Calculated properties

Within optB88-vdW, ZrSe5 [No. 63] is found to have an average volume per atom of 27.3 Å3/atom.
Within r2SCAN, a Sb atom occupying a Ge lattice site (Sb_Ge) in Ti3Ge [No. 223] (substituted fraction x = 1/8) is found to have an a-axis lattice constant of 5.055 Å, a ⟨d⟩ from the doped site to its 12 NNs of 2.892 Å and a relative change in mean atomic volume of 1.325 %.
Ag2HgSiS3Te [No. 8] was studied in HSEsol, where its computed bandgap equals 1.04 eV.
Nb2WMoC4(11-20) surface [No. 156] (slab thickness = 7.4 Å) was studied in PBEsol, where its DOS within ~0.2 eV of EF equals 0.568 states/eV per atom.
Within HSE12s, Fe substituting for Mn in L12 MnPt3 [Pm-3m] (1 in 8) (remark: doubtful) is found to have a DOS within ~0.4 eV of EF of 0.409 states/eV per atom.
The (001) surface of SrAg2Te2 [C2/c] (13.5 Å film) was studied in HISS, where its VBM depth below vacuum equals 5.18 eV.
A (001) slab of GaP (gallium phosphide) [No. 136] (slab thickness = 7.7 Å) was studied in PBEsol, where its γ_surf equals 0.77 J m⁻². When GaP (F-43m) is measured, the surface energy is 2.6 J/m² (single crystal, (100) face, indentation bend fracture).
Within r2SCAN, a neutral Fe-on-Al antisite (14-fold site) in ZrFe4Al8 [C2/m] (26-atom cell, from the pure elements) is found to have an E_f of 0.63 eV.
Within rVV10, Zr3S2Se4 [P3m1] is found to have a computed max. energy gap near EF of 0.341 eV and a computed energy gap between occupied and unoccupied states of 0.341 eV.
CaCu4Zn4(100) surface [No. 87] (slab thickness = 8.2 Å) was studied in HSE06 (remark: doubtful: it includes the strain energy of another functional's geometry), where its γ_surf equals 0.61 J m⁻².
K2Pd3Se4(110) surface [No. 69] (slab thickness = 5.5 Å) was studied in HISS, where its electron affinity χ equals 3.59 eV.
An Y atom occupying a La lattice site (Y_La) in LaIr2Al3 [No. 191] (substituted fraction x = 1/6) was studied in HSE06 (remark: doubtful: it includes the strain energy of another functional's geometry), where its substitutional energy equals -0.37 eV.
IrPtNi2Al4(100) surface [No. 107] (slab thickness = 10.1 Å) was studied in HSE06, where its workfunction equals 4.95 eV.
MnRhCoZn(110) surface [No. 216] (slab thickness = 6.1 Å) was studied in HSE06, where its computed bandgap equals 0.00 eV.
CaLaPd4Ga2(11-20) surface [No. 187] (slab thickness = 8.7 Å) was studied in WC (remark: doubtful: it includes the strain energy of another functional's geometry), where its γ_surf equals 1.26 J m⁻².
PdAl2 [No. 225] was studied in HSE06, where its DOS within ~0.4 eV of EF equals 0.342 states/eV per atom.